| Compound | Symmetry | Method | Density ρ [g/cc] | Decomposition energy (negative if stable) [meV atom⁻¹] | Cohesive energy per atom [eV atom⁻¹] |
|---|---|---|---|---|---|
| tetragonal Li<sub>3</sub>NaSiO<sub>4</sub> | I4<sub>1</sub>/a, tetragonal | r2SCAN | 2.49 | -29 | 4.94 |